DFT results

bare C54-TiSi2(001) versus amorphous SiO2 with 4.1 OH per nm², initial uptake of MoCl5 after the inhibitor butanal (100 Pa; a layer with a one-molecule gap in each cell wherever it stays), precursor at 10 Pa | transition-state theory on rev-vdW-DF2//r2SCAN+rVV10 (no better than guessing on published processes) (remark: this method missed its lab check on sticking probabilities; first steps on ideal surfaces, not a film's selectivity; one patch of a glass that a learned potential made; the slab has a lower form; this approach missed its lab check on selectivity) | log10(rate on TiSi2(001) / rate on SiO2) at 250 °C 2.0